Simulation summary

Compound & System & Method & Remark & Minimum internuclear distance at a collision energy of 1 eV [Å] & Minimum internuclear distance at a collision energy of 3 eV [Å] & Minimum internuclear distance at a collision energy of 10 eV [Å] & Minimum internuclear distance at a collision energy of 30 eV [Å] & Minimum internuclear distance at a collision energy of 100 eV [Å] \\
\hline
Se + Bi system (two neutral atoms in free space) & head-on impact, CM-frame energies, lowest electronic state obtained & scalar-relativistic r²SCAN & not checked against measurements; lacks spin-orbit coupling, which matters here & 1.947 & 1.873 & 1.713 & 1.494 & 1.210 \\